DFT results

Q: What does N12 give for a neutral Rh vacancy (site 3 of 3) in La2Rh4AlGe3 (P-4m2) (30-atom cell, from the pure elements) (remark: doubtful: it includes the strain energy of another functional's geometry)?
A: The ΔEf is 1.92 eV.

Task: estimate the HSE06 hybrid DFT result for a neutral N interstitial in Ni3InSn5 (P6/mmm) (27-atom cell, from the pure elements) (remark: doubtful: it includes the strain energy of another functional's geometry).
Answer: ΔEf 1.56 eV

Task: estimate the DFT (PBEsol) result for the point defect v_Ag^{×} in AgAu3Cu2Sn2 (Pm) (32-site supercell, all Δμ = 0 relative to the elemental phases).
Answer: ΔEf 0.34 eV

Task: estimate the PET-MAD-S 1.6 (machine-learned potential) result for the point defect v_Sn^{×} (site 4 of 4) in ordered Sn0.25Ge0.6875Si0.0625 (P3m1) (48-site supercell, all Δμ = 0 relative to the elemental phases) (remark: doubtful: a label or description may not fit the structure that was computed).
Answer: ΔEf -0.14 eV

Q: What does WC give for a neutral Ru-on-Sn antisite in ZrRu2Sn (P4/mmm) (32-atom cell, from the pure elements) (remark: doubtful: it includes the strain energy of another functional's geometry)?
A: The ΔEf is 2.23 eV.

Task: estimate the PET-OMat-S (machine-learned potential) result for the point defect v_C^{×} in Ti3GaC (Pm-3m) (40-site supercell, all Δμ = 0 relative to the elemental phases).
Answer: ΔEf 2.23 eV

Task: estimate the DFT (PBEsol) result for the point defect v_Ti^{×} (site 2 of 5) in Ti5Mo3N4 (Pmm2) (24-site supercell, all Δμ = 0 relative to the elemental phases).
Answer: ΔEf 3.55 eV

Q: What does rev-vdW-DF2 give for the point defect Si_Sn^{×} (site 4 of 5) in Si6GeSn5 (Cm) (36-site supercell, all Δμ = 0 relative to the elemental phases)?
A: The ΔEf is -0.15 eV.

Task: estimate the HSE06 hybrid DFT result for a neutral Al vacancy (site 1 of 4) in Al (P31m) (54-atom cell, from the pure elements) (remark: doubtful: it includes the strain energy of another functional's geometry).
Answer: ΔEf 0.49 eV

Q: What does DFT (PBEsol) give for the point defect Sc_Rh^{×} in ScRhCoIn (F-43m) (32-site supercell, all Δμ = 0 relative to the elemental phases)?
A: The ΔEf is 1.76 eV.

Q: What does r²SCAN+rVV10 give for a neutral O vacancy in Sc3ZnO (Pm-3m) (40-atom cell, from the pure elements)?
A: The ΔEf is 7.63 eV.

Task: estimate the r2SCAN meta-GGA result for the point defect H_i^{×} in Hf2Zr3Sb3 (P63/mcm) (32-site supercell, all Δμ = 0 relative to the elemental phases).
Answer: ΔEf -0.91 eV